compound  symmetry  expt.  functional  shear modulus [GPa]  Young's modulus [GPa]  Poisson ratio  density [g/cm³]  hydrostatic bulk modulus [GPa]  universal anisotropy index
orthorhombic In3 Ir5  Cmmm, orthorhombic  -  r2SCAN  86.4  230  0.33  16.8  228  0.66
orthorhombic Al2 Co1 Hf1  Cmcm, orthorhombic  -  r2SCAN  83.2  210  0.26  7.93  148  0.78
B20 rhodium germanide  P2₁3, cubic  RhGe (Pnma): density = 9.7 g/cm³ (calculated from X-ray cell)  r2SCAN  52.3  133  0.27  9.88  96.9  1.3
tetragonal Co4 Ga5 Rh1  P4/mmm, tetragonal  -  r2SCAN  92.1  238  0.29  9.48  190  0.39
rhombohedral Mn9 Sc1 Ti2  R3̄m, rhombohedral  -  r2SCAN  74.2  164  0.10  5.85  68.6  0.13
monoclinic Mo9 W2  C2/m, monoclinic  -  r2SCAN  132  343  0.30  11.9  282  0.18
La3Mg5  Cmmm  -  r2SCAN  18.9  47.9  0.27  3.76  34.2  3.0
tetragonal Al2 Hg1 S4  I4̄, tetragonal  density = 4.11 g/cm³ (tetragonal, chalcopyrite type, X-ray density)  r2SCAN  23.3  59.3  0.27  3.99  43.7  1.0
orthorhombic Au1 In4 Sr1  Cmcm, orthorhombic  -  r2SCAN  23.7  61.7  0.30  8.03  51.9  0.69
orthorhombic Ca1 Ni2 O5  Pmmn, orthorhombic  -  r2SCAN+U  39.0  104  0.33  3.84  94.4  2.2
monoclinic C₁₂H₁₅N₃S₂  Cc, monoclinic  -  r2SCAN+rVV10  5.8  14.9  0.29  1.44  11.5  2.9
rhombohedral In3 La1 Te4  R3̄m, rhombohedral  -  r2SCAN+rVV10  13.7  36.5  0.33  6.25  36.0  0.90
Sr2LuNbO6  P21/c  -  r2SCAN  84.0  213  0.27  6.50  154  0.07
tetragonal Cr1 Mn2 N1 Sb1  P4/mmm, tetragonal  -  r2SCAN  53.4  134  0.26  6.81  91.6  0.07
tetragonal Al1 Ga1 Se4 Zn1  I4̄, tetragonal  -  r2SCAN  27.3  68.1  0.24  4.68  44.3  0.84
tetragonal Nb8 Ni1  I4/mmm, tetragonal  -  r2SCAN  43.9  122  0.39  8.60  181  0.12
triclinic Mo13 V2  P1̄, triclinic  -  r2SCAN  119  310  0.30  9.76  264  0.34
orthorhombic Mo5 Pt3  Cmmm, orthorhombic  -  r2SCAN  133  345  0.30  14.5  288  1.4
rhombohedral Ag1 Bi2 O6 Rh1  R3, rhombohedral  -  r2SCAN  30.5  84.0  0.38  8.54  108  0.44
strontium ye'elimite (Sr₄Al₆O₁₂(SO₄))  I4̄3m, cubic  -  r2SCAN  32.8  87.4  0.33  3.27  87.4  0.58
rhombohedral B1 Fe1 Y2  R3m, rhombohedral  -  r2SCAN+rVV10  21.0  56.4  0.34  5.00  59.3  2.1
hexagonal C2 Ge1 In1 V4  P6̄m2, hexagonal  -  r2SCAN  111  277  0.25  6.91  182  0.20
tetragonal Nb1 Pd1 Ti2  P4/mmm, tetragonal  -  r2SCAN  53.1  143  0.34  7.47  153  0.62
monoclinic Ag1 Cu1 La1  C2/m, monoclinic  -  r2SCAN  17.2  47.7  0.38  7.80  65.9  2.4